{"formula": "amorphous SiO2 with 4.1 OH per nm²", "case": "band of the Si-O stretch of OH bonded to Si (mixed with the bend of OH bonded to Si; motion of the slab's own bonds; the higher in wavenumber of 2 such; one mode per cell) at the reacting site before the step O-SiHCl2* + H2O → O-SiHCl(OH)* + HCl (earlier: SiHCl3 binds at O-H and loses Cl as HCl), 1.5 nm² cell", "xc": "GGA-PBEsol", "remark": "not checked against measurements; one small patch, and a learned potential made the glass", "IR band intensity per simulation cell (electric field along the surface normal) [km/mol]": 2.1}
{"formula": "hydroxylated monoclinic HfO2(-111), with 2.3 terminal OH and 2.3 bridging OH per nm²", "case": "band of the antisymmetric deformation of CH3 bonded to C (4 modes per cell) at the reacting site after the step O-H* + GaEt3 → O-GaEt2* + C2H6, 1.3 nm² cell", "xc": "rev-vdW-DF2", "remark": "not checked against measurements; the product may have lower forms", "IR band intensity per simulation cell (electric field along the surface normal) [km/mol]": 8.1}
{"formula": "amorphous InGaZnO4 with 6.9 OH per nm²", "case": "band of the bend of OH bonded to Ga and In (the 4th highest in wavenumber of 5 such; one mode per cell) at the reacting site after the step O-SiH2(NEt2)* + H2O → O-SiH2(OH)* + HNEt2 (earlier: SiH2(NEt2)2 binds at O-H and loses NEt2 as HNEt2), 1.2 nm² cell", "xc": "rev-vdW-DF2", "remark": "not checked against measurements; one small patch, and a learned potential made the glass; the product may have lower forms", "IR band intensity per simulation cell (electric field along the surface normal) [km/mol]": 6.9}
{"formula": "NH2/NH-terminated β-Si3N4(10-10) (4.5 NH2 nm⁻², 4.5 NH nm⁻²)", "case": "band of the twist of NH2 bonded to Hf and Si (mixed with the wag of NH2 bonded to Hf and Si; rock of CH3 bonded to N; one mode per cell) at the reacting site after the step N-H* + Hf(NMe2)4 → N-Hf(NMe2)3* + HNMe2, 1.3 nm² per periodic cell", "xc": "GGA-PBEsol", "remark": "not checked against measurements; the product may have lower forms; rough, from few k-points", "in-plane IR intensity per cell (x + y) [km/mol]": 280}
{"formula": "(2×1) phase of H-covered Si(001)", "case": "band of the bend of SiH bonded to three Si (2 modes per cell) at the reacting site before the step H* + H* → H2(g) (at neighbouring atoms of two dimers in one row (Si-H and Sn-H)), 2.4 nm² per periodic cell", "xc": "GGA-PBEsol", "remark": "not checked against measurements", "IR band intensity per simulation cell (electric field along the surface normal) [km/mol]": 0.1}
{"formula": "pristine Ru(0001)", "case": "band of the Si-C stretch of CH3 bonded to Si (one mode per cell) at the reacting site before the step SiMe3* → SiMe2* + Me* (earlier: SiMe3(NMe2) dissociates at its bond to NMe2), 1.0 nm² per periodic cell", "xc": "r²SCAN+rVV10", "remark": "not checked against measurements", "IR band intensity per simulation cell (electric field along the surface normal) [km/mol]": 2.0}